Relaxed structures from a DFT study of P on Pt's site at the 1/2⟨110⟩ 60° dislocation in Pt (Fm-3m)

They can include metastable forms and reference structures, such as a clean host or a free molecule. Learned potentials proposed many of the starting structures, and made any amorphous part.

The defect in the dipole's cell (PPt629), relaxed in PBEsol with the first 417 atoms held:
630
Lattice="42.2779 0 -0.6929 1.1936 27.1104 0.6847 0 0 8.3149" pbc="T T T"
Pt 19.886 1.14 -0.294
Pt 40.86 10.074 -0.264
Pt 42.398 12.442 -0.335
Pt 14.929 1.365 -0.198
Pt 28.166 5.28 -0.194
Pt 23.306 5.441 -0.23
Pt 25.012 7.633 -0.173
Pt 39.349 7.726 -0.17
Pt 36.134 9.88 -0.16
Pt 41.211 3.319 -0.053
Pt 37.839 5.403 -0.083
Pt 29.799 7.508 -0.136
Pt 34.577 7.553 -0.115
Pt 31.403 9.778 -0.118
Pt 26.667 9.852 -0.117
Pt 28.278 12.093 -0.078
Pt 23.578 12.271 -0.046
Pt 25.168 14.496 0.01
Pt 20.491 14.74 0.061
Pt 22.11 16.962 0.119
Pt 6.497 8.136 0.16
Pt 19.104 19.406 0.208
Pt 20.867 21.591 0.25
Pt 3.283 10.302 0.276
Pt 22.611 23.738 0.27
Pt 1.832 7.935 0.397
Pt 19.376 26.111 0.375
Pt 3.902 3.552 0.641
Pt 0.425 5.613 0.55
Pt 2.385 1.282 0.67
Pt 5.384 5.79 0.67
Pt 7.409 1.505 0.841
Pt 22.359 1.022 1.047
Pt 17.409 1.259 1.143
Pt 24.053 3.176 1.091
Pt 40.049 12.33 1.115
Pt 12.444 1.446 1.191
Pt 19.124 3.394 1.151
Pt 9.064 3.68 1.159
Pt 25.738 5.352 1.16
Pt 20.866 5.542 1.173
Pt 15.929 5.752 1.247
Pt 27.405 7.556 1.227
Pt 22.625 7.728 1.214
Pt 41.734 7.829 1.162
Pt 38.498 9.97 1.181
Pt 14.135 3.605 1.255
Pt 40.266 5.507 1.277
Pt 10.762 5.854 1.346
Pt 32.19 7.507 1.269
Pt 36.963 7.631 1.253
Pt 17.899 7.949 1.26
Pt 13.284 8.148 1.343
Pt 29.034 9.793 1.27
Pt 33.769 9.811 1.255
Pt 24.306 9.941 1.27
Pt 19.616 10.17 1.302
Pt 25.925 12.167 1.324
Pt 42.171 1.156 1.377
Pt 8.763 8.133 1.436
Pt 14.958 10.408 1.369
Pt 21.236 12.392 1.36
Pt 16.558 12.638 1.411
Pt 22.828 14.614 1.423
Pt 2.049 26.11 1.411
Pt 7.009 26.345 1.436
Pt 10.299 10.499 1.458
Pt 11.866 12.784 1.473
Pt 18.149 14.861 1.467
Pt 13.451 15.044 1.499
Pt 8.742 15.061 1.545
Pt 19.773 17.083 1.526
Pt 15.062 17.283 1.539
Pt 10.327 17.362 1.539
Pt 7.154 19.589 1.536
Pt 3.893 21.74 1.505
Pt 8.726 21.892 1.52
Pt 5.439 24.047 1.453
Pt 5.625 10.413 1.583
Pt 7.17 12.741 1.56
Pt 4.032 14.919 1.631
Pt 5.595 17.263 1.58
Pt 21.477 19.298 1.577
Pt 16.719 19.502 1.596
Pt 11.931 19.631 1.558
Pt 13.566 21.857 1.617
Pt 10.327 24.161 1.561
Pt 4.186 8.041 1.68
Pt 0.937 10.184 1.742
Pt 2.468 12.557 1.679
Pt 18.426 21.693 1.653
Pt 20.14 23.853 1.695
Pt 15.229 24.049 1.711
Pt 21.849 25.993 1.715
Pt 11.971 26.372 1.709
Pt 16.908 26.219 1.792
Pt 2.878 5.714 1.933
Pt 1.406 3.435 2.005
Pt 4.893 1.414 2.082
Pt 6.46 3.672 2.175
Pt 42.398 12.442 2.437
Pt 19.886 1.14 2.478
Pt 9.943 1.492 2.474
Pt 21.594 3.28 2.498
Pt 23.306 5.441 2.541
Pt 40.859 10.074 2.507
Pt 14.929 1.365 2.573
Pt 16.637 3.508 2.587
Pt 28.166 5.28 2.577
Pt 18.411 5.65 2.59
Pt 8.079 5.824 2.644
Pt 29.799 7.508 2.636
Pt 25.012 7.633 2.599
Pt 39.349 7.726 2.602
Pt 20.252 7.835 2.617
Pt 36.134 9.88 2.612
Pt 41.211 3.319 2.719
Pt 11.615 3.668 2.662
Pt 37.839 5.403 2.688
Pt 13.394 5.828 2.683
Pt 34.577 7.553 2.657
Pt 15.576 8.061 2.684
Pt 31.403 9.778 2.654
Pt 26.667 9.852 2.654
Pt 21.955 10.049 2.667
Pt 17.285 10.295 2.717
Pt 28.278 12.093 2.694
Pt 23.578 12.271 2.726
Pt 11.017 8.177 2.773
Pt 12.629 10.482 2.798
Pt 18.898 12.518 2.77
Pt 14.214 12.732 2.826
Pt 25.168 14.496 2.782
Pt 20.491 14.74 2.833
Pt 2.986 23.939 2.84
Pt 4.534 26.236 2.789
Pt 6.497 8.136 2.932
Pt 7.97 10.47 2.898
Pt 9.519 12.784 2.899
Pt 15.803 14.967 2.87
Pt 11.096 15.078 2.904
Pt 22.11 16.962 2.891
Pt 17.423 17.193 2.923
Pt 7.96 17.331 2.938
Pt 12.695 17.344 2.923
Pt 4.767 19.512 2.939
Pt 9.541 19.634 2.925
Pt 6.312 21.83 2.886
Pt 11.142 21.902 2.95
Pt 7.883 24.131 2.87
Pt 9.486 26.403 2.935
Pt 3.283 10.302 3.048
Pt 4.817 12.664 3.001
Pt 6.387 15.004 2.968
Pt 3.231 17.173 3.01
Pt 19.104 19.406 2.98
Pt 14.325 19.58 2.967
Pt 20.867 21.591 3.021
Pt 15.994 21.783 3.035
Pt 22.611 23.738 3.042
Pt 12.779 24.121 3.044
Pt 1.679 14.814 3.077
Pt 17.681 23.958 3.103
Pt 19.376 26.111 3.147
Pt 1.832 7.935 3.169
Pt 14.443 26.308 3.173
Pt 0.425 5.613 3.322
Pt 2.385 1.282 3.441
Pt 3.902 3.552 3.412
Pt 5.385 5.79 3.442
Pt 7.409 1.505 3.613
Pt 22.359 1.022 3.818
Pt 17.409 1.259 3.915
Pt 24.053 3.176 3.863
Pt 19.124 3.394 3.923
Pt 9.064 3.68 3.931
Pt 25.738 5.352 3.931
Pt 20.866 5.543 3.944
Pt 41.734 7.829 3.933
Pt 40.049 12.33 3.886
Pt 12.444 1.446 3.963
Pt 14.135 3.605 4.027
Pt 40.266 5.507 4.048
Pt 15.929 5.752 4.018
Pt 32.19 7.507 4.04
Pt 27.405 7.556 3.998
Pt 36.963 7.631 4.025
Pt 22.625 7.728 3.986
Pt 17.9 7.949 4.032
Pt 29.034 9.793 4.042
Pt 33.769 9.811 4.026
Pt 24.306 9.941 4.042
Pt 38.498 9.97 3.953
Pt 42.171 1.156 4.149
Pt 10.763 5.854 4.118
Pt 13.284 8.148 4.114
Pt 19.616 10.17 4.074
Pt 14.958 10.408 4.14
Pt 25.925 12.167 4.095
Pt 21.236 12.392 4.132
Pt 8.763 8.133 4.208
Pt 10.299 10.499 4.23
Pt 16.558 12.638 4.183
Pt 11.866 12.784 4.245
Pt 22.828 14.614 4.195
Pt 18.149 14.861 4.239
Pt 5.439 24.047 4.225
Pt 2.049 26.11 4.182
Pt 7.009 26.345 4.208
Pt 7.17 12.741 4.331
Pt 13.451 15.044 4.271
Pt 8.742 15.061 4.316
Pt 19.773 17.083 4.298
Pt 15.062 17.283 4.311
Pt 10.327 17.362 4.311
Pt 21.477 19.298 4.349
Pt 7.153 19.589 4.308
Pt 11.931 19.631 4.33
Pt 3.893 21.74 4.277
Pt 8.726 21.892 4.292
Pt 10.327 24.161 4.332
Pt 5.625 10.413 4.355
Pt 2.468 12.557 4.45
Pt 4.032 14.919 4.403
Pt 5.595 17.263 4.352
Pt 16.719 19.502 4.367
Pt 18.426 21.693 4.425
Pt 13.566 21.857 4.389
Pt 4.186 8.041 4.452
Pt 0.937 10.184 4.514
Pt 20.14 23.853 4.467
Pt 15.229 24.049 4.482
Pt 21.849 25.992 4.487
Pt 11.971 26.372 4.48
Pt 16.908 26.219 4.564
Pt 2.878 5.714 4.705
Pt 1.406 3.435 4.777
Pt 4.894 1.414 4.854
Pt 6.46 3.672 4.947
Pt 19.886 1.14 5.25
Pt 9.943 1.492 5.246
Pt 42.398 12.442 5.208
Pt 14.929 1.365 5.345
Pt 21.594 3.28 5.27
Pt 28.166 5.28 5.349
Pt 23.306 5.441 5.313
Pt 40.859 10.074 5.279
Pt 16.638 3.508 5.359
Pt 11.615 3.668 5.433
Pt 18.412 5.65 5.362
Pt 8.079 5.824 5.416
Pt 29.799 7.508 5.408
Pt 25.012 7.633 5.37
Pt 34.577 7.553 5.428
Pt 39.349 7.726 5.373
Pt 20.252 7.835 5.389
Pt 31.403 9.778 5.425
Pt 26.667 9.852 5.426
Pt 36.134 9.88 5.384
Pt 21.955 10.049 5.439
Pt 41.211 3.319 5.491
Pt 37.839 5.403 5.46
Pt 13.394 5.828 5.455
Pt 15.576 8.061 5.456
Pt 11.017 8.177 5.545
Pt 17.285 10.295 5.489
Pt 28.278 12.093 5.466
Pt 23.578 12.271 5.498
Pt 18.898 12.518 5.542
Pt 12.629 10.482 5.569
Pt 14.214 12.732 5.597
Pt 25.168 14.495 5.554
Pt 20.491 14.74 5.604
Pt 15.803 14.967 5.641
Pt 2.986 23.939 5.612
Pt 7.883 24.131 5.642
Pt 4.534 26.236 5.56
Pt 6.497 8.136 5.703
Pt 7.97 10.47 5.67
Pt 9.519 12.784 5.67
Pt 6.387 15.004 5.739
Pt 11.096 15.078 5.675
Pt 22.11 16.962 5.663
Pt 17.423 17.193 5.695
Pt 7.96 17.331 5.71
Pt 12.695 17.344 5.695
Pt 4.767 19.512 5.711
Pt 9.541 19.634 5.697
Pt 14.325 19.58 5.739
Pt 6.312 21.83 5.658
Pt 11.142 21.902 5.722
Pt 9.486 26.403 5.706
Pt 3.283 10.302 5.819
Pt 4.817 12.664 5.772
Pt 1.679 14.814 5.848
Pt 3.231 17.173 5.782
Pt 19.104 19.406 5.751
Pt 20.867 21.591 5.793
Pt 15.994 21.783 5.807
Pt 22.61 23.738 5.813
Pt 12.779 24.121 5.815
Pt 1.832 7.935 5.94
Pt 17.68 23.958 5.875
Pt 19.376 26.111 5.919
Pt 14.443 26.308 5.944
Pt 0.425 5.613 6.093
Pt 2.385 1.282 6.213
Pt 3.902 3.552 6.184
Pt 5.385 5.79 6.213
Pt 7.409 1.505 6.384
Pt 22.359 1.022 6.59
Pt 24.053 3.176 6.634
Pt 17.409 1.259 6.687
Pt 12.444 1.446 6.735
Pt 19.124 3.394 6.695
Pt 9.064 3.68 6.702
Pt 25.738 5.352 6.703
Pt 20.866 5.543 6.716
Pt 41.734 7.829 6.705
Pt 38.498 9.97 6.725
Pt 40.049 12.33 6.658
Pt 14.135 3.605 6.798
Pt 40.266 5.507 6.82
Pt 15.929 5.752 6.79
Pt 32.19 7.507 6.812
Pt 27.405 7.556 6.77
Pt 36.963 7.631 6.797
Pt 22.625 7.728 6.758
Pt 17.9 7.949 6.803
Pt 29.034 9.793 6.814
Pt 33.769 9.811 6.798
Pt 24.306 9.941 6.814
Pt 19.616 10.17 6.846
Pt 42.171 1.156 6.921
Pt 10.762 5.854 6.889
Pt 13.284 8.148 6.886
Pt 14.958 10.408 6.912
Pt 25.925 12.167 6.867
Pt 21.236 12.392 6.904
Pt 8.763 8.133 6.98
Pt 10.299 10.499 7.002
Pt 16.558 12.638 6.954
Pt 11.866 12.784 7.017
Pt 22.828 14.614 6.966
Pt 18.149 14.861 7.011
Pt 13.451 15.044 7.042
Pt 3.893 21.74 7.048
Pt 5.439 24.047 6.996
Pt 2.049 26.11 6.954
Pt 7.009 26.345 6.979
Pt 5.625 10.413 7.126
Pt 7.17 12.741 7.103
Pt 8.742 15.061 7.088
Pt 19.773 17.083 7.07
Pt 5.595 17.263 7.123
Pt 15.062 17.283 7.083
Pt 10.327 17.362 7.083
Pt 21.477 19.298 7.12
Pt 16.719 19.502 7.139
Pt 7.153 19.589 7.08
Pt 11.931 19.631 7.101
Pt 8.726 21.892 7.063
Pt 10.327 24.161 7.104
Pt 4.186 8.041 7.224
Pt 2.468 12.557 7.222
Pt 4.032 14.919 7.174
Pt 18.426 21.693 7.196
Pt 13.566 21.857 7.16
Pt 20.14 23.853 7.239
Pt 0.937 10.184 7.286
Pt 15.229 24.049 7.254
Pt 21.849 25.992 7.259
Pt 16.908 26.219 7.336
Pt 11.971 26.372 7.252
Pt 1.406 3.435 7.549
Pt 2.878 5.714 7.477
Pt 4.893 1.414 7.625
Pt 6.46 3.672 7.718
Pt 9.943 1.492 8.018
Pt 21.594 3.28 8.042
Pt 16.637 3.508 8.131
Pt 18.411 5.65 8.134
Pt 11.615 3.668 8.205
Pt 8.079 5.824 8.187
Pt 13.393 5.828 8.227
Pt 20.252 7.835 8.16
Pt 15.576 8.061 8.227
Pt 21.955 10.049 8.211
Pt 11.017 8.177 8.317
Pt 17.285 10.295 8.261
Pt 12.629 10.482 8.341
Pt 18.898 12.518 8.314
Pt 4.533 26.236 8.332
Pt 7.97 10.47 8.442
Pt 14.214 12.732 8.369
Pt 9.519 12.784 8.442
Pt 15.803 14.967 8.413
Pt 11.096 15.078 8.447
Pt 6.312 21.83 8.429
Pt 2.986 23.939 8.384
Pt 7.883 24.131 8.414
Pt 4.817 12.664 8.544
Pt 6.387 15.004 8.511
Pt 17.423 17.193 8.467
Pt 7.96 17.331 8.482
Pt 12.695 17.344 8.467
Pt 4.767 19.512 8.483
Pt 9.541 19.634 8.468
Pt 14.325 19.58 8.511
Pt 11.142 21.902 8.493
Pt 9.485 26.403 8.478
Pt 1.679 14.814 8.62
Pt 3.231 17.173 8.554
Pt 15.994 21.783 8.578
Pt 17.68 23.958 8.647
Pt 12.779 24.121 8.587
Pt 14.443 26.308 8.716
Pt 24.826 0.923 -0.367
Pt 26.506 3.09 -0.279
Pt 29.767 0.751 -0.232
Pt 37.699 12.223 -0.212
Pt 31.407 2.97 -0.117
Pt 33.005 5.246 -0.094
Pt 32.986 12.081 -0.12
Pt 29.859 14.346 -0.052
Pt 34.558 14.4 -0.138
Pt 34.712 0.783 -0.009
Pt 39.684 1.036 0.006
Pt 36.287 3.094 -0.033
Pt 26.785 16.732 0.049
Pt 31.463 16.653 -0.048
Pt 28.494 18.992 0.065
Pt 30.686 21.273 0.104
Pt 23.836 19.173 0.156
Pt 25.749 21.373 0.163
Pt 27.555 23.541 0.169
Pt 29.277 25.699 0.271
Pt 24.322 25.881 0.276
Pt 32.582 23.344 0.437
Pt 34.293 25.594 0.643
Pt 39.342 25.87 0.738
Pt 37.843 23.599 0.789
Pt 42.801 23.829 0.772
Pt 36.423 21.334 0.859
Pt 41.321 21.533 0.858
Pt 27.292 0.838 1.046
Pt 39.897 19.211 0.998
Pt 41.608 14.702 1.057
Pt 38.446 16.848 1.125
Pt 35.145 19.012 1.145
Pt 28.959 3.016 1.174
Pt 35.343 12.135 1.223
Pt 36.914 14.476 1.185
Pt 32.25 0.727 1.297
Pt 33.848 3.007 1.33
Pt 30.592 5.236 1.251
Pt 35.418 5.312 1.308
Pt 30.632 12.062 1.291
Pt 32.211 14.368 1.292
Pt 33.754 16.706 1.253
Pt 30.818 18.942 1.339
Pt 37.204 0.918 1.399
Pt 38.748 3.207 1.351
Pt 27.514 14.407 1.368
Pt 29.119 16.661 1.384
Pt 24.45 16.837 1.473
Pt 26.176 19.068 1.496
Pt 28.234 21.307 1.515
Pt 2.38 19.417 1.583
Pt 23.31 21.476 1.601
Pt 30.067 23.474 1.584
Pt 25.083 23.632 1.601
Pt 26.798 25.785 1.626
Pt 0.869 17.07 1.677
Pt 33.837 21.358 1.836
Pt 31.788 25.635 1.827
Pt 35.347 23.503 2.11
Pt 36.861 25.751 2.12
Pt 41.842 25.992 2.116
Pt 40.339 23.716 2.178
Pt 42.274 19.314 2.323
Pt 38.889 21.429 2.271
Pt 24.825 0.924 2.405
Pt 40.792 16.962 2.434
Pt 29.769 0.765 2.541
Pt 26.507 3.092 2.494
Pt 39.262 14.59 2.506
Pt 37.511 19.109 2.457
Pt 32.986 12.078 2.646
Pt 37.699 12.224 2.558
Pt 34.562 14.386 2.627
Pt 36.096 16.732 2.575
Pt 31.411 2.977 2.655
Pt 36.291 3.097 2.74
Pt 33.006 5.249 2.678
Pt 29.863 14.358 2.717
Pt 31.442 16.646 2.715
Pt 32.984 18.981 2.674
Pt 34.723 0.8 2.768
Pt 39.687 1.037 2.779
Pt 26.781 16.73 2.818
Pt 28.492 18.991 2.825
Pt 30.971 21.276 2.849
Pt 23.843 19.175 2.93
Pt 25.771 21.378 2.938
Pt 1.474 21.637 2.908
Pt 27.574 23.551 2.941
Pt 29.29 25.706 3.044
Pt 24.323 25.881 3.048
Pt 32.687 23.445 3.171
Pt 34.331 25.638 3.414
Pt 42.805 23.828 3.546
Pt 39.354 25.869 3.516
Pt 36.366 21.328 3.613
Pt 41.322 21.532 3.63
Pt 37.849 23.588 3.568
Pt 27.293 0.84 3.817
Pt 41.608 14.704 3.829
Pt 39.883 19.213 3.764
Pt 28.964 3.01 3.948
Pt 38.438 16.848 3.888
Pt 30.591 5.236 4.024
Pt 35.344 12.126 3.994
Pt 36.914 14.474 3.952
Pt 33.77 16.63 4.033
Pt 35.222 18.98 3.98
Pt 32.247 0.73 4.07
Pt 33.847 3.008 4.104
Pt 38.743 3.203 4.124
Pt 35.418 5.311 4.08
Pt 30.63 12.06 4.061
Pt 32.209 14.341 4.061
Pt 27.514 14.405 4.138
Pt 37.193 0.906 4.173
Pt 29.107 16.658 4.158
Pt 24.449 16.836 4.245
Pt 30.761 18.947 4.155
Pt 26.187 19.069 4.27
Pt 28.261 21.307 4.258
Pt 30.104 23.478 4.33
Pt 0.869 17.07 4.448
Pt 2.379 19.417 4.357
Pt 23.31 21.477 4.368
Pt 25.087 23.633 4.371
Pt 26.8 25.787 4.396
Pt 33.549 21.235 4.512
Pt 31.809 25.617 4.597
Pt 35.285 23.472 4.843
Pt 40.325 23.709 4.949
Pt 36.837 25.725 4.897
Pt 41.836 25.989 4.89
Pt 38.861 21.427 5.038
Pt 42.267 19.315 5.091
Pt 24.826 0.924 5.177
Pt 40.788 16.962 5.203
Pt 37.544 19.093 5.24
Pt 29.777 0.743 5.317
Pt 26.508 3.09 5.266
Pt 37.699 12.222 5.33
Pt 39.261 14.59 5.276
Pt 31.408 2.971 5.428
Pt 32.985 12.071 5.422
Pt 34.562 14.372 5.397
Pt 36.104 16.702 5.356
Pt 34.711 0.784 5.541
Pt 36.285 3.092 5.512
Pt 33.004 5.247 5.451
Pt 29.861 14.35 5.491
Pt 31.433 16.612 5.499
Pt 32.99 18.863 5.498
Pt 39.678 1.032 5.55
Pt 26.782 16.731 5.593
Pt 28.496 18.987 5.608
Pt 30.74 21.251 5.617
Pt 23.84 19.174 5.695
Pt 25.754 21.375 5.705
Pt 1.466 21.637 5.682
Pt 27.569 23.544 5.703
Pt 29.285 25.704 5.807
Pt 24.322 25.881 5.819
Pt 32.613 23.33 6.001
Pt 34.296 25.606 6.189
Pt 37.812 23.575 6.342
Pt 42.794 23.826 6.317
Pt 39.326 25.858 6.289
Pt 36.345 21.296 6.383
Pt 41.304 21.532 6.401
Pt 39.897 19.207 6.544
Pt 27.294 0.834 6.588
Pt 41.607 14.703 6.6
Pt 28.96 3.01 6.718
Pt 36.913 14.469 6.728
Pt 38.441 16.842 6.666
P 34.048 21.594 6.711
Pt 32.24 0.712 6.844
Pt 30.59 5.234 6.795
Pt 30.631 12.057 6.834
Pt 35.342 12.132 6.771
Pt 32.21 14.349 6.84
Pt 33.758 16.65 6.846
Pt 35.225 18.921 6.762
Pt 37.19 0.909 6.943
Pt 33.843 3.001 6.875
Pt 38.744 3.205 6.893
Pt 35.418 5.31 6.851
Pt 27.513 14.406 6.91
Pt 29.117 16.656 6.938
Pt 24.45 16.837 7.016
Pt 30.803 18.928 6.966
Pt 26.174 19.066 7.041
Pt 28.205 21.298 7.036
Pt 2.378 19.417 7.126
Pt 23.302 21.475 7.141
Pt 30.041 23.472 7.108
Pt 25.079 23.631 7.142
Pt 0.868 17.07 7.219
Pt 26.797 25.783 7.167
Pt 31.784 25.59 7.37
Pt 35.174 23.381 7.675
Pt 40.318 23.71 7.72
Pt 36.8 25.702 7.662
Pt 41.831 25.989 7.658
Pt 38.864 21.424 7.809
Pt 42.275 19.314 7.865
Pt 39.261 14.589 8.049
Pt 40.791 16.961 7.977
Pt 37.531 19.095 8.021
Pt 33.043 20.064 8.01
Pt 36.102 16.718 8.144
Pt 1.465 21.638 8.451
